## AuBaCu (space group P-6m2), neutral Au-site vacancy (VAu), 24-atom simulation cell, with respect to the elemental phases
SCAN+rVV10 results
remark: doubtful: it includes the strain energy of another functional's geometry
formation energy E_f: 1.88 eV

## Pt2RhRu3 (space group P3m1), neutral Rh-site vacancy (VRh), 54-atom simulation cell, with respect to the elemental phases
DFT (PBEsol) results
formation energy E_f: 1.99 eV

## HfPdCu (space group P4/nmm), neutral H interstitial, 24-atom cell, from the pure elements
r2SCAN meta-GGA results
formation energy E_f: 0.31 eV

## Cu2SSe3SiZn (space group P1), neutral Se-site vacancy (VSe) (site 1 of 2), 40-atom simulation cell, with respect to the elemental phases
r2SCAN+SOC results
remark: doubtful: it includes the strain energy of another functional's geometry
formation energy E_f: 3.02 eV

## CuGaSe4Zn2 (space group R3m), neutral Zn-site vacancy (VZn) (site 2 of 2), 32-atom simulation cell, with respect to the elemental phases
PET-MAD-S 1.6 (machine-learned potential) results
formation energy E_f: 0.57 eV

## CsBeBr3 (space group R3m), neutral Cs vacancy, 35-atom cell, from the pure elements
DFT (PBEsol) results
formation energy E_f: 5.02 eV

## Ca2GeP2 (space group Cmc21), neutral P-on-Ge antisite, 30-atom cell, from the pure elements
N12 results
remark: doubtful: it includes the strain energy of another functional's geometry
formation energy E_f: 0.56 eV

## AlAsGa6P6 (space group R3m), neutral Ga-site vacancy (VGa) (site 3 of 6), 42-atom simulation cell, with respect to the elemental phases
vdW-DF2 results
remark: doubtful: it includes the strain energy of another functional's geometry
formation energy E_f: 2.85 eV

## F7In3Se, neutral F-site vacancy (VF) (site 1 of 3) in a sheet, 33-atom simulation cell, with respect to the elemental phases
HSE06 hybrid DFT results
remark: doubtful: it includes the strain energy of another functional's geometry
formation energy E_f: 4.80 eV

## Mo2Se6V (space group Cm), neutral native vanadium interstitial, 27-atom simulation cell, with respect to the elemental phases
r2SCAN+rVV10 results
formation energy E_f: -0.96 eV

## Cr3V13 (space group Amm2), neutral vanadium-on-Cr antisite defect (next to 1 Cr and 7 V), 32-atom supercell, Cr-rich conditions
PET-OMat-S (machine-learned potential) results
formation energy E_f: 0.16 eV

## BaInGe (space group P3m1), neutral In vacancy, 27-atom cell, from the pure elements
PET-OMat-S (machine-learned potential) results
formation energy E_f: 0.79 eV

## Fe4InTa (space group F-43m), neutral Fe-on-Ta antisite defect (FeTa), 24-atom simulation cell, with respect to the elemental phases
DFT (PBEsol) results
formation energy E_f: 1.48 eV

## Pt4ScSr2Zn3 (space group P-4m2), neutral Zn-on-Sc antisite defect (ZnSc), 40-atom simulation cell, with respect to the elemental phases
r2SCAN meta-GGA results
formation energy E_f: 0.91 eV

## RhPtNiAl3 (space group P4mm), neutral Al-on-Pt antisite, 24-atom cell, from the pure elements
MACE-MPA-0 (machine-learned potential) results
formation energy E_f: 2.16 eV

## Al12Ga3Zn (space group P4/mmm), neutral Al-site vacancy (VAl) (site 4 of 5), 32-atom simulation cell, with respect to the elemental phases
DFT (PBEsol) results
remark: doubtful
formation energy E_f: 0.34 eV

## GaLiPtZr (space group F-43m), neutral Ga-on-Zr antisite defect (GaZr), 32-atom simulation cell, with respect to the elemental phases
DFT (PBEsol) results
formation energy E_f: 1.82 eV

## ordered Ga0.25Al0.75As (space group I-42m), neutral Al-site vacancy (VAl) (site 2 of 2), 32-atom simulation cell, with respect to the elemental phases
r2SCAN meta-GGA results
formation energy E_f: 4.36 eV

## Ca2Cu4GaSi3 (space group P-4m2), neutral Ca-on-Cu antisite defect (CaCu) (site 1 of 3), 30-atom simulation cell, with respect to the elemental phases
r2SCAN meta-GGA results
remark: doubtful
formation energy E_f: 2.09 eV

## Sr2IrZn (space group R3m), neutral Ir-on-Zn antisite, 28-atom cell, from the pure elements
r2SCAN meta-GGA results
formation energy E_f: 0.13 eV

## Ca2Ir3ZnGa4 (space group P-4m2), neutral C interstitial, 30-atom cell, from the pure elements
r2SCAN meta-GGA results
remark: doubtful
formation energy E_f: 1.62 eV

## GaN2Ti3 (space group P63/mmc), neutral B interstitial (B(i)), 48-atom simulation cell, with respect to the elemental phases
PET-OMat-S (machine-learned potential) results
formation energy E_f: 1.36 eV

## AuCa2Pt (space group Amm2), neutral Ca-on-Au antisite defect (CaAu), 24-atom simulation cell, with respect to the elemental phases
r2SCAN meta-GGA results
formation energy E_f: 2.64 eV

## Al3AuLa2Zn4 (space group P-4m2), neutral La-on-Al antisite defect (LaAl) (4-fold site), 30-atom simulation cell, with respect to the elemental phases
SevenNet-l3i5 (machine-learned potential) results
formation energy E_f: 1.05 eV